Relaxed structures from a DFT study of a Si dangling bond (backed by one Ge, one O and one Si) near the interface of SiO2 on Si0.5Ge0.5(001) strained to Si

They can include metastable forms and reference structures, such as a clean host or a free molecule. Learned potentials proposed many of the starting structures, and made any amorphous part.

A reaction's end (Ge44H6O69Si89, charge -1, net moment 1 μB), relaxed in r2SCAN:
208
Lattice="10.8886 0 0 0 10.8886 0 0.5626 0.159 30.5215" pbc="T T T"
O 2.864 8.158 0.127
O 8.381 2.665 0.249
Si 4.397 4.144 0.646
Si 1.693 7.087 0.599
Si 3.933 9.317 0.636
Si 1.323 1.243 0.722
Si 7.285 1.544 0.774
Si 7.501 7.353 0.772
Si 9.135 9.104 0.754
Si 9.445 3.779 0.853
Si 2.797 5.392 1.873
Si 8.311 5.492 2
Ge 0.137 8.234 1.968
Ge 5.618 8.231 1.95
Si 2.811 10.874 2.01
Ge 5.722 2.8 2.059
Si 8.277 10.817 2.123
Ge 0.101 2.628 2.186
Ge 4.202 6.764 3.314
Ge 4.216 1.387 3.368
Si 1.535 4.079 3.4
Ge 9.71 6.791 3.434
Si 1.491 9.55 3.437
Si 7.026 4.16 3.48
Si 6.88 9.551 3.49
Ge 9.612 1.262 3.572
Si 2.874 8.175 4.745
Si 2.887 2.767 4.791
Ge 5.558 5.43 4.837
Si 8.305 8.194 4.792
Si 8.319 2.769 4.861
Ge 0.17 5.389 4.855
Ge 0.145 10.803 4.935
Ge 5.532 10.892 4.877
Ge 1.553 1.38 6.23
Si 4.192 4.08 6.241
Ge 1.573 6.811 6.218
Ge 6.982 6.823 6.228
Si 4.152 9.504 6.224
Ge 6.966 1.391 6.253
Si 9.663 4.062 6.266
Si 9.607 9.479 6.276
Si 2.868 5.413 7.641
Si 8.299 5.4 7.619
Ge 0.149 8.168 7.639
Ge 5.577 8.213 7.633
Si 2.839 10.844 7.628
Si 8.287 10.857 7.641
Ge 0.16 2.742 7.667
Ge 5.584 2.773 7.657
Ge 4.179 1.354 9.016
Ge 9.645 6.764 9.03
Si 1.513 9.523 9.047
Ge 9.63 1.345 9.064
Si 1.552 4.077 9.056
Si 6.989 4.091 9.059
Ge 4.2 6.805 9.059
Si 6.952 9.544 9.054
Si 2.889 2.744 10.445
Si 2.855 8.209 10.448
Si 8.301 8.171 10.392
Ge 5.553 10.884 10.444
Si 8.306 2.755 10.468
Ge 5.605 5.411 10.467
Ge 11.035 5.378 10.451
Ge 11.023 10.835 10.473
Ge 1.565 1.35 11.849
Ge 1.547 6.774 11.842
Si 9.597 9.475 11.819
Ge 6.92 1.397 11.872
Si 4.224 4.066 11.866
Si 9.663 4.063 11.881
Ge 7.011 6.81 11.864
Si 4.167 9.569 11.852
Si 2.913 5.404 13.248
Ge 10.964 8.114 13.205
Ge 5.589 8.246 13.193
Si 8.223 10.797 13.171
Ge 11.074 2.727 13.256
Si 8.341 5.41 13.281
Si 2.865 10.881 13.318
Ge 5.565 2.791 13.37
Ge 9.609 1.244 14.497
Si 1.596 4.072 14.649
Ge 4.269 6.848 14.618
Si 1.461 9.44 14.554
Si 7.024 4.145 14.741
Si 6.916 9.537 14.671
Ge 4.171 1.393 14.821
Ge 9.643 6.775 14.755
Si 10.935 10.713 15.856
Si 8.379 2.655 15.96
Si 2.806 8.165 15.964
Ge 11.133 5.383 16.086
Ge 5.819 5.708 16.114
Si 8.27 8.233 16.076
Si 3.026 2.994 16.213
Ge 5.621 10.886 16.176
O 1.083 0.873 16.578
Si 10.084 3.604 17.238
Si 7.323 1.162 17.417
Si 4.237 4.6 17.352
Si 1.837 6.575 17.388
Si 3.983 9.596 17.358
Si 9.441 9.748 17.364
Si 0.809 1.998 17.71
O 2.304 2.647 17.708
Ge 6.95 7.178 17.77
O 3.075 5.632 17.916
O 8.418 10.925 17.923
H 3.072 10.543 18.063
O 5.022 3.97 18.638
H 9.661 3.99 18.598
O 6.821 2.004 18.729
O 1.122 7.203 18.715
O 10.002 8.959 18.698
Si 5.348 8.549 18.886
O 11.233 1.207 19.048
Si 6.334 3.402 19.382
O 7.558 4.475 19.43
Si 10.649 7.665 19.44
O 9.608 6.409 19.474
Si 8.022 6.031 19.649
O 5.949 9.843 19.735
O 4.771 7.525 20.049
Si 10.94 1.236 20.629
O 5.867 3.108 20.889
O 11.06 8.132 20.937
O 9.349 1.178 20.994
O 0.683 2.604 21.183
O 7.758 6.334 21.243
Si 5.654 10.408 21.227
O 4.662 0.79 21.293
O 0.716 10.776 21.254
O 3.274 2.974 21.516
Si 4.733 2.347 21.74
Si 4.581 7.671 21.653
O 7.052 10.897 21.85
O 1.605 4.971 21.908
Si 10.947 9.434 21.886
O 3.055 7.274 22.013
Si 8.61 0.253 22.113
Si 1.798 3.351 22.07
O 4.949 9.202 22.063
O 9.365 9.71 22.137
O 5.537 6.676 22.487
Si 7.037 6.114 22.681
Si 2.344 6.075 22.832
O 7.011 4.554 23.14
O 5.225 2.531 23.276
O 0.795 9.159 23.29
O 8.758 0.964 23.55
O 1.542 2.831 23.576
O 3.487 5.244 23.623
O 1.351 6.688 23.942
O 7.73 6.965 23.876
Si 6.225 3.504 24.105
H 1.995 3.242 24.32
Si 0.68 8.061 24.465
O 10.035 7.747 24.78
Si 8.114 1.21 25.004
O 7.229 2.564 24.951
O 5.363 4.37 25.168
Si 3.939 5.121 25.16
Si 8.596 7.217 25.22
O 7.21 10.805 25.426
O 2.77 4.206 25.823
O 4.057 6.58 25.83
O 1.387 8.616 25.788
O 9.347 1.442 26.021
O 8.735 5.812 26.03
O 7.965 8.366 26.182
O 5.449 8.838 26.209
Si 6.895 9.56 26.429
H 2.838 10.604 26.369
O 0.786 2.684 26.667
Si 4.563 7.669 26.921
Si 2.159 9.439 26.947
Si 2.06 3.565 27.129
Si 10.181 2.235 27.151
O 9.383 3.612 27.489
Si 8.993 5.191 27.507
O 3.27 8.406 27.563
O 3.151 2.621 27.849
O 5.311 4.168 27.922
O 6.931 10.18 27.93
O 5.44 6.847 28.015
O 1.648 4.779 28.098
O 1.101 9.953 28.058
O 5.411 1.462 28.249
O 10.213 6.037 28.189
O 7.627 5.356 28.346
O 10.368 1.185 28.374
Si 4.602 2.832 28.531
Si 6.041 5.459 28.609
Si 6.176 0.24 29.009
Si 0.602 5.538 29.07
Si 11.034 10.766 29.086
O 9.922 9.752 29.692
O 1.42 6.732 29.784
O 5.107 10.222 29.821
H 7.756 7.283 29.863
O 7.262 0.926 29.977
O 4.457 3.133 30.113
O 10.917 4.472 30.125
H 2.456 2.308 30.248
O 5.758 5.395 30.207
O 0.976 0.34 30.382

A reaction's end (Ge44H6O69Si89, charge -1, net moment 1 μB), relaxed in r2SCAN:
208
Lattice="10.8886 0 0 0 10.8886 0 0.5626 0.159 30.5215" pbc="T T T"
Si 1.234 1.619 0.103
O 2.896 8.15 0.139
O 8.412 2.665 0.282
Si 4.378 4.148 0.636
Si 1.714 7.086 0.597
Si 3.984 9.281 0.665
H 2.521 0.902 0.835
Si 7.311 1.541 0.782
Si 7.527 7.323 0.793
Si 9.138 9.09 0.759
Si 9.481 3.771 0.907
Si 2.805 5.399 1.887
Ge 5.725 2.799 2.037
Si 8.331 5.48 2.039
Ge 0.146 8.232 1.957
Ge 5.652 8.199 1.981
Ge 0.212 2.565 2.115
Si 2.918 10.813 2.097
Si 8.295 10.811 2.131
Ge 4.203 6.764 3.33
Ge 4.265 1.395 3.401
Si 1.538 4.065 3.385
Ge 9.733 6.797 3.448
Si 1.465 9.563 3.436
Ge 9.658 1.279 3.531
Si 7.014 4.157 3.486
Si 6.899 9.55 3.504
Si 2.879 8.198 4.738
Si 2.897 2.772 4.792
Si 8.342 2.765 4.837
Si 8.323 8.192 4.805
Ge 0.193 5.383 4.856
Ge 5.553 5.426 4.851
Ge 0.134 10.816 4.942
Ge 5.563 10.89 4.903
Ge 1.564 1.379 6.228
Ge 1.59 6.814 6.219
Ge 6.989 6.819 6.23
Si 4.16 9.508 6.229
Ge 7.002 1.398 6.259
Si 4.197 4.075 6.254
Si 9.672 4.062 6.258
Si 9.618 9.48 6.289
Si 8.308 5.396 7.621
Ge 0.16 8.164 7.643
Ge 5.582 8.207 7.636
Si 2.846 10.845 7.634
Ge 0.167 2.74 7.663
Ge 5.599 2.768 7.659
Si 2.876 5.41 7.65
Si 8.303 10.857 7.657
Ge 4.188 1.354 9.018
Ge 9.652 6.763 9.031
Ge 9.646 1.347 9.072
Si 1.555 4.074 9.059
Si 6.996 4.09 9.064
Ge 4.207 6.803 9.065
Si 1.52 9.521 9.051
Si 6.954 9.543 9.056
Si 2.893 2.742 10.448
Si 8.305 8.166 10.393
Ge 5.555 10.88 10.448
Si 8.313 2.751 10.473
Ge 5.61 5.41 10.473
Ge 11.037 5.374 10.454
Si 2.861 8.207 10.452
Ge 11.032 10.832 10.482
Ge 1.55 6.771 11.845
Si 9.6 9.472 11.82
Ge 1.573 1.348 11.857
Ge 6.923 1.393 11.874
Si 4.227 4.064 11.869
Si 9.667 4.06 11.886
Ge 7.016 6.809 11.87
Si 4.17 9.566 11.858
Ge 10.964 8.109 13.206
Ge 5.59 8.242 13.198
Si 8.225 10.794 13.174
Ge 11.076 2.724 13.261
Si 2.915 5.401 13.252
Si 8.345 5.407 13.286
Si 2.869 10.877 13.325
Ge 5.568 2.788 13.372
Ge 9.608 1.242 14.5
Ge 4.269 6.846 14.621
Si 1.46 9.435 14.555
Si 1.597 4.07 14.653
Si 7.024 4.142 14.743
Si 6.917 9.534 14.674
Ge 4.174 1.391 14.824
Ge 9.645 6.773 14.758
Si 10.934 10.711 15.857
Si 8.377 2.651 15.965
Si 2.802 8.161 15.966
Ge 11.133 5.381 16.09
Ge 5.819 5.705 16.116
Si 8.271 8.231 16.079
Si 3.027 2.992 16.217
Ge 5.62 10.884 16.18
O 1.084 0.874 16.572
Si 10.084 3.602 17.241
Si 7.321 1.158 17.423
Si 4.237 4.599 17.353
Si 1.834 6.573 17.396
Si 3.979 9.593 17.356
Si 9.441 9.746 17.367
Si 0.809 1.995 17.708
O 2.304 2.643 17.711
Ge 6.952 7.173 17.773
O 3.075 5.631 17.919
O 8.418 10.922 17.925
H 3.07 10.538 18.065
O 5.024 3.967 18.636
H 9.665 3.988 18.602
O 6.819 2 18.736
O 1.117 7.197 18.724
O 10.002 8.955 18.7
Si 5.346 8.543 18.879
O 11.226 1.196 19.039
Si 6.333 3.401 19.384
O 7.559 4.471 19.43
Si 10.645 7.664 19.448
O 9.602 6.41 19.49
Si 8.017 6.027 19.66
O 5.943 9.843 19.721
O 4.773 7.522 20.045
Si 10.929 1.239 20.619
O 5.859 3.115 20.89
O 11.054 8.139 20.944
O 9.337 1.184 20.981
O 0.671 2.612 21.161
Si 5.64 10.416 21.208
O 4.647 0.798 21.264
O 7.742 6.319 21.253
O 0.705 10.785 21.255
O 3.26 2.979 21.504
Si 4.571 7.682 21.647
Si 4.717 2.349 21.729
O 7.038 10.905 21.828
O 1.597 4.982 21.874
Si 10.934 9.444 21.889
Si 1.783 3.363 22.05
O 3.043 7.288 21.996
O 4.932 9.216 22.047
Si 8.593 0.263 22.1
O 9.352 9.721 22.134
O 5.526 6.698 22.495
Si 7.017 6.116 22.693
Si 2.327 6.086 22.806
O 6.965 4.559 23.161
O 5.199 2.519 23.268
O 0.779 9.175 23.295
O 8.723 0.982 23.533
O 1.515 2.858 23.559
O 3.468 5.262 23.607
O 1.317 6.69 23.905
O 7.725 6.962 23.882
Si 6.18 3.497 24.113
H 1.944 3.291 24.305
Si 0.669 8.062 24.457
O 10.026 7.761 24.787
Si 8.091 1.218 24.993
O 7.187 2.56 24.958
O 5.297 4.34 25.176
Si 3.897 5.134 25.151
Si 8.591 7.217 25.226
O 7.211 10.801 25.43
O 2.687 4.269 25.806
O 4.058 6.59 25.819
O 1.406 8.59 25.774
O 9.34 1.473 25.983
O 8.738 5.81 26.03
O 7.956 8.361 26.192
O 5.445 8.842 26.222
Si 6.892 9.561 26.437
H 2.825 10.594 26.379
O 0.781 2.672 26.681
Si 4.562 7.664 26.926
Si 2.152 9.42 26.945
Si 10.166 2.231 27.139
Si 2.054 3.565 27.123
O 9.381 3.611 27.498
Si 9.01 5.196 27.509
O 3.267 8.396 27.572
O 3.21 2.629 27.737
O 5.368 4.149 27.936
O 6.932 10.182 27.937
O 5.438 6.833 28.014
O 1.068 9.915 28.039
O 1.662 4.737 28.149
O 10.25 6.036 28.161
O 10.312 1.14 28.331
O 5.411 1.458 28.302
O 7.653 5.386 28.36
Si 4.601 2.837 28.527
Si 6.064 5.457 28.616
Si 6.197 0.238 29.034
Si 0.615 5.542 29.081
Si 10.998 10.737 29.057
O 9.906 9.719 29.691
O 1.449 6.74 29.776
H 7.76 7.266 29.887
O 5.147 10.217 29.868
O 7.305 0.924 29.978
O 4.371 3.173 30.097
O 10.88 4.54 30.163
O 5.769 5.389 30.212
O 0.935 0.376 30.341
